Computed values

[DFT-LDA] GaN in the NaCl (B1) structure containing 8.33% calcium and 4.17% niobium on the metal sites, fully relaxed Ga42Ca4Nb2N48 supercell, one special quasi-random structure (remark: the same calculation in r2SCAN+rVV10 missed its lab check): ΔE vs. wurtzite (B4) = 655.0 meV per formula unit
[DFT-LDA] Al0.75Sc0.25N in the NaCl (B1) structure containing 2.08% magnesium and 2.08% hafnium on the metal sites, fully relaxed Al34Sc12HfMgN48 supercell, one special quasi-random structure (remark: the same calculation in r2SCAN+rVV10 missed its lab check): ΔE vs. wurtzite (B4) = 43.2 meV per formula unit
[GGA-PBEsol] rock salt GaN with Li on 4.17% of the cation sites and Ti on 8.33% of the cation sites, stress-free, one quasi-random Ga42Ti4Li2N48 cell (remark: the same calculation in r2SCAN+rVV10 missed its lab check): ΔE vs. wurtzite (B4) = 661.8 meV per formula unit
[HSE06 on r2SCAN+rVV10 geometries] AlN in the NaCl (B1) structure containing 25% magnesium and 25% tin on the metal sites, fully relaxed Al24Mg12Sn12N48 supercell, one special quasi-random structure (remark: the same calculation in r2SCAN+rVV10 missed its lab check): ΔE vs. wurtzite (B4) = 259.9 meV per formula unit
[r2SCAN+rVV10] Al0.75Sc0.25N in the NaCl (B1) structure containing 8.33% calcium and 8.33% hafnium on the metal sites, fully relaxed Al28Sc12Hf4Ca4N48 supercell, one special quasi-random structure (remark: this method missed its lab check): ΔE vs. wurtzite (B4) = 98.3 meV per formula unit
[r2SCAN+rVV10] layered hexagonal (held flat) AlN with Mg on 25% of the cation sites and Zr on 25% of the cation sites, with the dopants filling whole columns along c, variable-cell relaxation to zero stress, Al24Mg12Zr12N48 supercell (remark: not checked against measurements): ΔE vs. wurtzite (B4) = 65.9 meV per formula unit
[HSE06 on r2SCAN+rVV10 geometries] AlN in the NaCl (B1) structure containing 8.33% gallium and 8.33% gadolinium on the metal sites, fully relaxed Al40Ga4Gd4N48 supercell, one special quasi-random structure (remark: the same calculation in r2SCAN+rVV10 missed its lab check): ΔE vs. wurtzite (B4) = 421.6 meV per formula unit
[DFT-LDA] zinc blende ZnO doped with In on 12.5% of cation sites, charge-compensated by cation vacancies on 6.25% of cation sites, fully relaxed Zn39In6O48 supercell, one special quasi-random structure (remark: not checked against measurements): ΔE vs. wurtzite (B4) = 19.8 meV per formula unit
[r²SCAN] zinc-blende-type AlN alloyed with Ca and Sn at cation fractions of 12.5% and 12.5%, respectively, fully relaxed Al36Ca6Sn6N48 supercell, one special quasi-random structure (remark: not checked against measurements): ΔE vs. wurtzite (B4) = 39.6 meV per formula unit
[r²SCAN] zinc-blende-type AlN alloyed with In and Y at cation fractions of 4.17% and 4.17%, respectively, fully relaxed Al44In2Y2N48 supercell, one special quasi-random structure (remark: not checked against measurements): ΔE vs. wurtzite (B4) = 50.8 meV per formula unit
[DFT-LDA] zinc-blende-type AlN alloyed with Mg and Mo at cation fractions of 37.5% and 12.5%, respectively, fully relaxed Al24Mg18Mo6N48 supercell, one special quasi-random structure (remark: not checked against measurements; an electronic state is unsure; a structure has almost no gap, so the k-mesh may be too coarse): ΔE vs. wurtzite (B4) = 10.3 meV per formula unit
[GGA-PBEsol] AlN in the NaCl (B1) structure containing 12.5% lithium and 12.5% phosphorus on the metal sites, fully relaxed Al36Li6P6N48 supercell, one special quasi-random structure (remark: the same calculation in r2SCAN+rVV10 missed its lab check): ΔE vs. wurtzite (B4) = 112.5 meV per formula unit